DFT results

La$_2$Mg$_4$RhIr (010) (Amm2, No. 38) (outermost layer La$_2$Mg$_4$RhIr, subsurface La$_2$Mg$_4$RhIr) was studied in DFT-r2SCAN, where its azimuthally averaged tensile surface stress equals 0.8 N/m.

Within DFT-r2SCAN, cotunnite-type CaH$_2$ (001) (outermost layer H, subsurface Ca) is found to have an azimuthally averaged tensile surface stress of -0.4 N/m.

Sc$_5$In$_2$Te$_2$ (001) (Cmce, No. 64) (outermost layer 2 Sc, subsurface In) was studied in DFT-r2SCAN, where its azimuthally averaged tensile surface stress equals 0.2 N/m.

The (111) surface of Rh2Al9 (P21/c) (ending in Al over Al and 2 Al) was studied in DFT-r2SCAN, where its azimuthally averaged tensile surface stress equals 1.6 N/m.

Within DFT-r2SCAN, LaIrO$_3$ (001) (Pnma, No. 62) (outermost layer 2 O, subsurface O) is found to have an azimuthally averaged tensile surface stress of 4.1 N/m.

ScTi$_9$N$_9$ (010) (P$\bar{1}$, No. 2) (outermost layer half a layer of Ti, subsurface TiN) was studied in DFT-r2SCAN, where its azimuthally averaged tensile surface stress equals 0.4 N/m.

B2 PbTe (211) (outermost layer PbTe, subsurface PbTe) was studied in r2SCAN+rVV10, where its azimuthally averaged tensile surface stress equals 0.0 N/m.

Within DFT-r2SCAN, Ba$_2$Ir$_3$O$_{10}$ (001) (C2/m, No. 12) (outermost layer half a layer of O, subsurface IrO$_2$) is found to have an azimuthally averaged tensile surface stress of 0.7 N/m.